[revPBE] BrMgPV in P4/mmm, No. 123: calculated energy gap = 0.00 eV